{"formula": "aqueous [Zn(HSO4)(H2O)5]⁺", "case": "octahedral, singlet, ligand bound by 1 sulfuryl O, protonated at sulfuryl O; ligand, in any protonation state: sulfate", "xc": "B3LYP-D4/C-PCM with 12 explicit outer waters", "mean bond length from Zn to the ligand's sulfuryl O [Å]": 2.204, "mean bond length from Zn to water [Å]": 2.122, "number of hydrogen bonds donated to the outer waters": 9, "number of hydrogen bonds accepted from the outer waters": 5}